First-principles data

Compound  Space group  Case  Method  Remark  Result
cubic gallium monoarsenide  -  gallium antisite on the arsenic site (Ga_As), charge +1, spin 3/2, about Td symmetry, nucleus: As with 4 Ga at 2.45 Å, 8.03 Å from the atom with the most spin, mean of 12 alike  PBEsol on HSE06 geometries  the ground state is unsure  quadrupole coupling constant e²qQ/h of ⁷⁵As 4.00 MHz; spin density integrated over the atom's Voronoi cell 0.019 electrons
hexagonal gallium mononitride  -  defect pair of an arsenic atom occupying a nitrogen lattice site and a vacancy on the gallium sublattice (As_N–V_Ga), charge -2, spin 1/2, about Cs symmetry, nucleus: As with 3 Ga at 2.36 to 2.37 Å, part of the defect and with the most spin  DD-PBE0 on HSE06 geometries  -  quadrupole coupling constant e²qQ/h of ⁷⁵As 163 MHz; spin density integrated over the atom's Voronoi cell 0.335 electrons
α-quartz silicon(IV) oxide  P3_221  defect pair of an arsenic atom occupying a silicon lattice site and the hydrogen interstitial (As_Si–H_i), charge -1, spin 1/2, about C1 symmetry, nucleus: As with 3 O at 1.87 to 1.98 Å, part of the defect and with the most spin  PBEsol on HSE06 geometries  this charge is never the stable one  quadrupole coupling constant e²qQ/h of ⁷⁵As -249 MHz; spin density integrated over the atom's Voronoi cell 0.645 electrons
α-aluminum(III) oxide  -  arsenic atom occupying an aluminum lattice site (As_Al), charge +1, spin 1/2, about C3 symmetry, nucleus: As with 6 O at 1.93 to 2.00 Å, part of the defect and with the most spin  r2SCAN on HSE06 geometries  this charge is never the stable one  quadrupole coupling constant e²qQ/h of ⁷⁵As 5.76 MHz; spin density integrated over the atom's Voronoi cell 0.286 electrons
m-hafnium(IV) oxide  -  arsenic atom occupying a hafnium lattice site (As_Hf), charge -2, spin 1/2, about C1 symmetry, nucleus: As with 2 O at 1.85 to 1.86 Å, part of the defect and with the most spin  hybrid DFT (HSE06)  this charge is never the stable one  quadrupole coupling constant e²qQ/h of ⁷⁵As -274 MHz; asymmetry parameter η 0.30; spin density integrated over the atom's Voronoi cell 0.618 electrons; s-orbital spin population in the atom's PAW sphere 0.002 electrons; p-orbital spin population in the atom's PAW sphere 0.383 electrons; d-projected spin magnetization within the atom's PAW sphere 0.008 electrons
monoclinic ZrO2  P21/c  As on Zr's site, charge 0, spin 1/2, about C1 symmetry, nucleus: As with 4 O at 1.78 to 2.15 Å, part of the defect and with the most spin  PBEsol on HSE06 geometries  this charge is never the stable one  quadrupole coupling constant e²qQ/h of ⁷⁵As -72.8 MHz; spin density integrated over the atom's Voronoi cell 0.309 electrons
beta-trisilicon tetranitride  -  arsenic atom occupying a nitrogen lattice site (As_N), charge -1, spin 1/2, on the N site with 3 Si at a mean 1.74 Å, about C1 symmetry, nucleus: As with 3 Si at 2.15 to 2.25 Å, part of the defect, 2.25 Å from the atom with the most spin  PBEsol on HSE06 geometries  this charge is never the stable one  quadrupole coupling constant e²qQ/h of ⁷⁵As 42.8 MHz; spin density integrated over the atom's Voronoi cell 0.006 electrons